DFT results

Within r2SCAN, Y$_2$MgGa$_3$ (space group Fmmm, orthorhombic) is found to have a plasma frequency of 3.42 eV, an rms Fermi velocity ⟨v_F²⟩^(1/2) of 4.75 ×10⁵ m/s, a resistivity–mean free path product (ρλ) of 21.9 ×10⁻¹⁶ Ω m², a minimum unscreened plasma frequency of 3.01 eV, a maximum plasma frequency of 3.78 eV and a resistivity scaling figure of merit ρλ for the best axis of 18.5 ×10⁻¹⁶ Ω m².